First-principles data

We ran DD-PBE0 on HSE06 geometries on Ti_Si-P_Si in β-Si₃N₄ (space group P6₃/m, no. 176) (charge -2, spin 1/2, about C1 symmetry) and found that its net spin on all the N atoms is 0.09 electrons, its net spin on all the P atoms is 0.01 electrons, its net spin on all the Si atoms is 0.05 electrons and its net spin on all the Ti atoms is 0.84 electrons.

When Sc_Zr-N_O in monoclinic ZrO₂ (space group P2₁/c, no. 14) (charge +1, spin 1/2, on the O site with 3 Zr at a mean 2.09 Å, about C1 symmetry) is calculated with DD-PBE0 on HSE06 geometries, the net spin on all the N atoms is 0.78 electrons, the net spin on all the O atoms is 0.21 electrons, the net spin on all the Sc atoms is 0.00 electrons and the net spin on all the Zr atoms is 0.02 electrons.